* bare GaAs(110), recoil ejection of As from the surface, kick 25° from the outward normal at a random open azimuth to the As atom, which has 3 As-Ga bonds to the surface and is outermost, 1.35 nm² cell at 0 K, one trajectory after a recoil of 9.215 eV: r²SCAN molecular dynamics maximum restoring force on the As atom 3.18 eV/Å, height gained by the arsenic atom at the force maximum 1.42 Å, angle between the flight direction and the surface normal as the As comes clear 57 deg, parallel kinetic energy E∥ of As on clearing the surface 1.40 eV, kinetic energy in the slab upon escape of the arsenic atom 0.76 eV, greatest atomic displacement in the substrate at the instant the recoiling As escapes 1.76 Å